Computed values

- YCr2Si2C [No. 123]: r2SCAN formation energy per atom -0.5 eV per atom
- Ta2Cu [No. 140]: PBEsol formation energy per atom 0.0 eV per atom
- Cu3Mo2O8(OH)2 [P-1]: r2SCAN+U formation energy per atom -1.4 eV per atom
- Zr2PbC MAX phase: r2SCAN+rVV10 formation energy per atom -0.8 eV per atom
- HgZn16Be15Te32 [No. 119]: HSEsol formation energy per atom -0.5 eV per atom
- Y4TlS2 [Cmcm]: r2SCAN+rVV10 formation energy per atom -1.5 eV per atom
- Ca2BiVO6 [No. 36]: r2SCAN+rVV10 formation energy per atom -2.7 eV per atom
- Sr4Ta2O9 [No. 165]: r2SCAN formation energy per atom -3.2 eV per atom
- Ag8Ga(BC4N4)7(CN)4 [No. 146], NSP calculation: r2SCAN formation energy per atom 0.3 eV per atom
- Li2Mn3O7 [P-1]: r2SCAN formation energy per atom -2.1 eV per atom
- NaAlTe2 [No. 122]: r2SCAN+rVV10 formation energy per atom -0.8 eV per atom
- Li4Cu3Mn5O16 [No. 12]: r2SCAN formation energy per atom -1.8 eV per atom
- LaCu6 [P21/c]: r2SCAN formation energy per atom -0.1 eV per atom
- Sc4Sb3Te [No. 194]: r2SCAN+rVV10 formation energy per atom -1.2 eV per atom
- Sc8PtAu2 [No. 12]: r2SCAN formation energy per atom -0.6 eV per atom
- ordered Cd0.25Zn0.75Se [No. 215]: r2SCAN formation energy per atom -0.8 eV per atom
- Ti3Mo2Ge3 [No. 193]: r2SCAN formation energy per atom -0.5 eV per atom
- MnNb2O6 [Pbcn]: r2SCAN+U formation energy per atom -2.9 eV per atom
- TaNb3Se2 [P4mm]: r2SCAN formation energy per atom -0.6 eV per atom
- Pu2Ga [P63/mmc]: r2SCAN formation energy per atom -0.4 eV per atom
- CuMgV2O7 [No. 13]: r2SCAN formation energy per atom -2.3 eV per atom
- Ti11O18 [No. 1]: r2SCAN+rVV10 formation energy per atom -3.3 eV per atom
- Co6GeSi [P4/mmm]: r2SCAN formation energy per atom -0.1 eV per atom
- enargite Cu3AsS4: r2SCAN formation energy per atom -0.3 eV per atom; vs experiment: formation enthalpy = -179 kJ/mol (enargite, 298.15 K)
- Mg2HgCdSe4 [No. 121]: r2SCAN+rVV10 formation energy per atom -1.0 eV per atom
- Pd3Cu [No. 166]: r2SCAN formation energy per atom 0.0 eV per atom
- Ce2AlGe6 [C2/m]: r2SCAN formation energy per atom -0.5 eV per atom
- LaMg3Ru [Pnma]: r2SCAN formation energy per atom -0.2 eV per atom
- Sr8As5Te [No. 82]: r2SCAN+rVV10 formation energy per atom -1.4 eV per atom
- La8Ga7SbO24 [No. 2]: HSE06 formation energy per atom -2.7 eV per atom
- PrAuTe2 [Pbcm]: r2SCAN+rVV10 formation energy per atom -1.1 eV per atom
- SrY2F8 [C2/m]: r2SCAN formation energy per atom -4.4 eV per atom